[DD-RSH-CAM] monoclinic Bi2TeO6 (space group P2_1/c), O monovacancy (V_O), on the 4e position, fractional coordinates 0.14, 0.09, 0.22 (remark: further charges may be stable): transition level (2+/0) above Ev = 2.95 eV, transition level (2+/0) below Ec = 3.14 eV
[r²SCAN] tetragonal Mg5Zn (space group P4/mmm), (103) face, Mg-terminated, with Mg and MgZn beneath: mean tensile surface stress (τ11 + τ22)/2 = 1.2 N/m